First-principles data

DFT-PBEsol gives the Mg_4 cluster on H-terminated 4H-SiC(0001) (one H per top-layer Si atom) (not reacted with the substrate) (remark: the same calculation in r2SCAN+rVV10 missed its lab check; a larger cell may hold a lower, longer shape; the flat form may be barely stable, or a saddle) an energy of the heaped or upright form less the flat-lying form of -0.43 eV.
HSE06+D3(BJ)//r²SCAN+rVV10 predicts that a single Rh adatom on a MoTe2 monolayer (remark: the same calculation in r2SCAN+rVV10 missed its lab check on metal adatoms) has an adsorption energy from the free atom (negative if bound) of -2.877 eV.
RPBE gives chlorine substituting for aluminum in Al3Y (space group P6_3/mmc, no. 194) (remark: not checked against measurements) a formation energy relative to that of Cl's most stable site (extreme Al-rich limit, where a native defect costs no energy) of 0.17 eV.
r²SCAN with half a core hole predicts that an O atom (neighbours Zn at 2.01 Å (which has 5 O), In at 2.10 Å (6 O), In at 2.18 Å (6 O), In at 2.23 Å (6 O)) in amorphous In-Zn oxide (In:Zn = 2:1) (defect-free, quenched sample 4, 1 eV broadening, energy scale calibrated to ZnO's measured peak) (remark: such values missed their lab check; a learned potential made the glass) has an onset of the O K-edge absorption (where the cross-section reaches 0.25 Mb) of 531.58 eV, a centroid of the O K-edge absorption (over 528 to 548 eV) of 538.50 eV, a peak energy of the O K-edge absorption (1st of 2 peaks) of 534.1 eV and a peak energy of the O K-edge absorption (2nd of 2 peaks) of 538.7 eV.
HSE06 ΔSCF predicts that an O atom (bonded to 3 Hf at 2.01 to 2.17 Å; 3.9 Å from the defect's centre; 3.0 Å into the amorphous HfO2 from the interface) at an O vacancy with added 2 F (charge 0; 0.3 Å into the amorphous HfO2 from the interface) in a stack of amorphous HfO2/amorphous InGa3Zn2O8 heterostructure (remark: atoms' shifts narrowly missed their lab check; one small model of the interface) has a core-level O 1s binding-energy shift (relative to the same atom without the defect) of -0.59 eV.
r²SCAN+rVV10 predicts that a Zr atom (bonded to 3 N and 5 C, and to N of the surface) of intact adsorbed ZrCp(NMe2)3 on clean, distorted cubic TaN(100) surface (adsorbate coverage of 0.65 per nm²) (remark: the thin slab distorts; the surface is metastable, as it has a lower form) has a shortest bond length Zr-N of 2.19 Å, a longest bond length Zr-N of 2.40 Å, a shortest bond length Zr-C of 2.55 Å, a longest bond length Zr-C of 2.70 Å, a bond length Zr-N (to the surface) of 2.11 Å and a height above the adsorbate-free surface's top heavy atom of 2.3 Å.
binary-encounter-Bethe (BEB) theory on G0W0 levels//ωB97X-D3(BJ) predicts that gaseous GaHMe (name: hydrido(methyl)gallium) (remark: this method missed its lab check) has a peak total electron-impact ionization cross section of 7.35 Å².
TASK on r²SCAN geometries predicts that C2/m β-Ga2O3 with 4.17% P-for-Ga substitution (1.6×10²¹ dopants per cm³) (ordered neutral dopants, site CN = 4 (O neighbors), undoped-host lattice (r2SCAN), site sym. m, w/o SOC) (remark: not checked against measurements; another form is close in energy, and other methods may prefer it; the conduction band edge is ill-defined) has a shift on doping of the lowest level into which the conduction band edge splits of -1.412 eV, a spectral weight of the lowest level into which the conduction band edge splits of 29 %, a shift on doping of the second-lowest level into which the conduction band edge splits of 0.385 eV and a spectral weight of the second-lowest level into which the conduction band edge splits of 68 %.
HSE06 on r²SCAN geometries predicts that an O atom (bonded to 1 In and 2 Zn; 3.57 Å from the defect) at an O vacancy (charge +2; the missing O was bonded to 3 In and 1 Zn; nearest metals Zn at 2.1 Å, In at 2.4 Å, In at 2.5 Å, In at 2.6 Å and In at 3.1 Å) in amorphous In-Zn oxide (In:Zn = 5:1) (remark: such values missed their lab check; a learned potential made the glass) has a quadrupole coupling C_Q of ¹⁷O of -3.62 MHz.
rev-vdW-DF2 predicts that the band of the rock of CH3 bonded to C (mixed with the rock of CH3 bonded to N; C-C stretch of CH3 bonded to C; the highest in wavenumber of 3 such; 3 modes per cell) at the reacting site before the step O-H* + O-Hf(NEtMe)3* → (O)2Hf(NEtMe)2* + HNEtMe (earlier: Hf(NEtMe)4 binds at O-H and loses NEtMe as HNEtMe) on OH-terminated amorphous SiO2 (4.1 OH nm⁻²) (supercell cross-section 1.5 nm²) (remark: such values missed their lab check in r2SCAN+rVV10; one small patch, and a learned potential made the glass) has a harmonic wavenumber (intensity-weighted mean) of 1048 cm-1.
r²SCAN+rVV10 with HSE06 band edges gives C on Cd's site in zinc-blende CdTe (space group F-43m) (remark: a charge may not be stable) a highest stable charge of 2 e.
r²SCAN on HSE06 geometries predicts that the Mo_i defect in wurtzite GaN (charge +2, spin 1, about Cs symmetry, nucleus: N with 3 Ga at 1.93 to 1.96 Å and 1 Mo at 2.08 Å, 2.08 Å from the atom with the most spin) has a quadrupole coupling eQVzz/h of ¹⁴N of -1.42 MHz and a net spin on the atom (in its Voronoi cell) of 0.153 electrons.
PBE0-D3(BJ)/SMD//B3LYP-D4 gives the reaction SiH2(NH2)2 + H2O2 → SiH(OH)(NH2)2 + H2O in aqueous solution (pure water as a continuum only, non-dissociated solutes at 1 mol/L) (remark: checked against only a few measurements) a Gibbs energy of reaction at 25 °C of -439.6 kJ/mol.
DFT-r2SCAN predicts that a Zn atom (bonded to 4 O; 1.98 Å from the defect) at an O vacancy (charge +2; the missing O was bonded to 1 In and 3 Zn; nearest metals Zn at 2.0 Å, Zn at 2.5 Å, In at 2.5 Å, Zn at 2.9 Å and Zn at 3.2 Å) in underdense amorphous InGaZnO4 of density 4.75 g/cm³ (remark: such values missed their lab check; a learned potential made the glass; the sign means little, as η is near 1) has a quadrupole coupling C_Q of ⁶⁷Zn of -11.3 MHz and a field-gradient asymmetry η of 0.90.
r²SCAN+rVV10 on r²SCAN geometries gives (10-10) cleavage through a layer of interstitial H in N4Si3 (space group P63/m) (β-Si3N4 structure, H areal density 9.06 nm⁻² (2 per primitive 2D cell), charge-neutral cell, cleaved at an interlayer spacing of 1.24 Å, both surfaces Si-terminated) (remark: not checked against measurements; may depend on the slab's thickness) a change in the relaxed work of separation per H atom (its segregation energy from the crystal to the new surface, negative if it embrittles) of -1.71 eV, a relative change in the relaxed work of separation (from the pure crystal's) of -47.0 % and a relaxed work of separation (both faces together) of 2.80 J/m².
PBE0-D3(BJ)/SMD//B3LYP-D4 predicts that Si-Ge bond breaking by acid hydrolysis (H3O⁺, aqueous) in the Si(GeH3)2(OH)-GeH3 cluster model of SiGe (extra explicit waters: 3, etchant: 1 M, mechanism: associative, path: alternative to the lowest found) (remark: this method missed its lab check; probably too high, as the hydronium must stay beside the bond; ωB97M-V's barriers for Ge and SiGe are far above those from measured etch rates) has a Gibbs energy barrier at 25 °C (largest rise from the reactants or any minimum reached first) of 146.8 kJ/mol.
ωB97M-V/SMD//B3LYP-D4 with 12 explicit outer waters predicts that aqueous [Pb(C2H4NO2)2] (seesaw, singlet, ligand bound by 2 amine N and 2 carboxyl O; ligand, in any protonation state: glycinate) has a total intrinsic atomic orbital charge on the outer waters of -0.30 e.
DFT-HSE06 predicts that the (Sr_La–H_i) defect complex in rhombohedral AlLaO3 (lowest-energy structure taken separately for each charge) (remark: rough, as the host's stress is far from linear; the pair may not be bound; depends on the cell's size; not checked against measurements) has a pressure coefficient of the transition level's height above the valence band (0/-2) of 12 meV/GPa and a pressure coefficient of the transition level's depth below the conduction band (0/-2) of -22 meV/GPa.
LDA on PBEsol geometries predicts that Al lattice sites left vacant at random in AlRu (space group Pm-3m) (6% Al-site defects, equivalent to 2.8 in every 100 lattice sites, spins initialized ferromagnetically) (remark: relaxed without spin) has a density of states at the Fermi level of 0.84 states/(eV atom).
RPBE predicts that C diffusion in bulk Mo (remark: the same calculation in r2SCAN missed its lab check) has an activation energy including any defect formation of 1.24 eV.
RPBE-D3(0) on r²SCAN+rVV10 geometries predicts that one H atom on free-standing monolayer h-BN with a four-atom hole (one B and its three neighbours) (remark: r2SCAN+rVV10 missed the one such barrier measured; bonds of the sheet break open; only between two bound sites, not for getting free; leaving the opening costs more; partly strain, at r2SCAN+rVV10's lattice constant) has a barrier to pass through the sheet from where it lands of 0.23 eV.
HSE06 ΔSCF on r²SCAN+rVV10 geometries gives a surface Hf atom (bonded to 5 O, and to O and F of the adsorbate; 1.2 Å below the adsorbate-free surface's top heavy atom) beside reacted hexafluoroacetylacetone (enol) (split into C5HF6O2 (on Hf and O) and H (on O)) on bare monoclinic HfO2(001) (coverage 0.95 per nm²) (remark: its lab check passed, but had no case like this; the surface is metastable, as it has a lower form; its calibration, in a metal, may not carry over; other products may be lower; less sure for a transition metal in a compound) a core-level Hf 4f7/2 binding energy (from the vacuum level of the adsorbate-free surface, calibrated to one measured line) of 22.18 eV.
DFT-HSE06 gives the Co_Ti defect in anatase O2Ti (space group I41/amd) (charge 0, spin 1/2, about C2v symmetry, nucleus: Ti with 6 O at 1.92 to 2.00 Å, 3.03 Å from the atom with the most spin, mean of 2 alike) (remark: hardly checked against measurements for such a metal; a lower, rearranged state exists) an isotropic ⁴⁷Ti hyperfine coupling a of -2.89 MHz and an axial ⁴⁷Ti hyperfine coupling b (A∥ = a + 2b) of -0.35 MHz.
DFT-HSE06 gives F on O's site next to Ge on La's site in hexagonal La2O3 (space group P-3m1) (in its lowest form at each charge) (remark: not checked against measurements) a lowest principal value of the elastic dipole (positive if it expands the crystal) (charge 0) of 1.1 eV, a middle principal value of the elastic dipole (positive if it expands the crystal) (charge 0) of 2.2 eV and a highest principal value of the elastic dipole (positive if it expands the crystal) (charge 0) of 6.1 eV.
DFT-r2SCAN gives the S-doped Σ5 (210)[001] symmetric tilt grain boundary in bcc W (GB solute coverage = 1.11 atoms nm⁻²) (remark: this method missed its lab check) a segregation energy from its most stable site in bulk W (negative if bound) (most stable site) of -3.61 eV.
DFT-PBEsol gives S diffusion along the coincidence interface of Ir(111) with N-terminated wurtzite AlN(000-1) (4:3 coincidence cell, rotation angle 30°, AlN strained by 1% and 1%) (remark: the same calculation in r2SCAN missed its lab check; an idealized interface) a migration barrier of the S interstitial or interstitialcy (along [-101]) of 1.78 eV and a migration barrier of the S interstitial or interstitialcy (along [1-21]) of 1.78 eV.
PBE0-D3(BJ)//ωB97X-D3(BJ) predicts that the gas-phase reaction between InCl3 and SiHCl yielding the insertion product In(SiHCl2)Cl2 has a reaction enthalpy at 298 K of -229.7 kJ/mol.
DFT-PBEsol gives manganese at the (11-24)[1-100] symmetric tilt grain boundary in hcp ruthenium (1 solute atom per 0.65 nm²) (remark: only its sign in r2SCAN was checked against measurements) a Rice-Wang change in the work of separation per solute atom (negative if embrittling) (solute at its most stable site on either fracture surface) of -0.69 eV.
optB88-vdW//rev-vdW-DF2 gives the reaction Al(CH3CH(CH2)CH3)2(Cp)* → Al(CH3CH(CH2)CH3)(Cp)* + CH3CH(CH2)CH3* on Al-terminated D023-ZrAl3(110) (remark: this method puts whole depositions too far uphill) a reaction energy (each species adsorbed separately) of -0.43 eV.
LAK on r²SCAN geometries gives a Zn atom (bonded to 4 O; 2.68 Å from the defect) at interstitial H (charge -1; as a hydroxyl; nearest metals Zn at 2.4 Å, Ga at 2.4 Å, Zn at 2.5 Å, Zn at 2.7 Å and Zn at 2.7 Å) in amorphous Ga-Zn-O with Ga:Zn = 1:5 (remark: such values missed their lab check; a learned potential made the glass; metals trap two of the electrons, and in HSE06 such forms are almost never as stable as charge +1; includes a lasting rearrangement of the glass) a quadrupole coupling C_Q of ⁶⁷Zn of 44.7 MHz.
r²SCAN on r²SCAN+rVV10 geometries gives a C atom (in C7H12NZr; bonded to 3 H and N; one of 2 alike) of the adsorbed product of the step O-Zr(C5H5)(NMe2)2* → O-ZrH(C5H5)(NMe2)* + MeN=CH2 (earlier: ZrCp(NMe2)3 binds at O-H and loses NMe2 as HNMe2) on OH-terminated m-ZrO2(-111) (4.5 bridging OH nm⁻²) (adsorbate coverage of 0.75 per nm²) (remark: the product may have lower forms) a Bader charge of C (ground state) of 0.35 e, a Bader charge of C (with the core hole, counting its charge) of -0.76 e and an adsorbate's gain of Bader electrons with the core hole (which overstates the charge transfer) of 0.15.
r²SCAN-D4//ωB97X-D3(BJ) gives gas-phase ligand exchange between TiH3Br and BH3 to form TiH4 and BH2Br (remark: not checked against measurements) a reaction enthalpy at 298 K of 128.2 kJ/mol.